[HSE06 ΔSCF] model structure 3 for the SiO2-on-Si(001) system, Si atom (bonded to 2 O at 1.65 to 1.66 Å and 2 Si at 2.31 to 2.35 Å; 0.7 Å from the defect's centre; 0.9 Å into the Si from the interface) at a regular Si-Si bond with added F (charge -1; 0.4 Å into the Si from the interface) in a stack (remark: atoms' shifts narrowly missed their lab check; one small model of the interface; the passivant doesn't stay bonded at the defect; the named bond stays whole, and another breaks; the frozen core made Si's shifts 12% too large in test molecules): Si 2p chemical shift relative to the same atom in the absence of the defect = -0.36 eV
[PBEsol ΔSCF on r2SCAN geometries] Si-I, N–N complex (N_Si–N_Si), charge 0, atom: Si with 1 N at 1.83 Å and 3 Si at 2.36 to 2.42 Å, 1.8 Å from the defect (remark: such values missed their lab check; one k-point can split like atoms by about 0.3 eV; the frozen core may make Si's shifts 10 to 20% too large; r2SCAN's shift here is over 25% off that measured for like bonds): E_B(Si 2p) − E_B(Si 2p, perfect crystal) = 0.82 eV
[PBEsol ΔSCF on HSE06 geometries] (001) silicon with HfO2 over an interlayer of SiO2, Si atom (bonded to 4 Si at 2.36 to 2.38 Å; 5.4 Å from the defect's centre; 1.7 Å into the Si from the Si/SiO2 interface at the channel's upper face) at interstitial H (charge -1; 0.9 Å into the amorphous SiO2 from the Si/SiO2 interface at the channel's upper face) in a stack (remark: atoms' shifts narrowly missed their lab check; one small model of the interface; the frozen core made Si's shifts 12% too large in test molecules): Si 2p chemical shift relative to the same atom in the absence of the defect = -0.27 eV, Si 2p core-level shift in the initial-state approximation, with respect to the same atom in the absence of the defect = -0.28 eV, final-state term of ΔE_B(Si 2p) relative to the same atom in the defect-free model = 0.01 eV
[PBEsol ΔSCF on HSE06 geometries] SiO2 film on (11-20)-oriented 4H-SiC, Si atom (bonded to 4 O at 1.61 to 1.64 Å; 2.8 Å from the defect's centre; 5.1 Å into the amorphous SiO2 from the interface) at an O vacancy (charge +2; 4.0 Å into the amorphous SiO2 from the interface) in a stack (remark: atoms' shifts narrowly missed their lab check; one small model of the interface; the frozen core made Si's shifts 12% too large in test molecules): Si 2p chemical shift relative to the same atom in the absence of the defect = 1.18 eV, Si 2p core-level shift in the initial-state approximation, with respect to the same atom in the absence of the defect = 1.23 eV, final-state term of ΔE_B(Si 2p) relative to the same atom in the defect-free model = -0.05 eV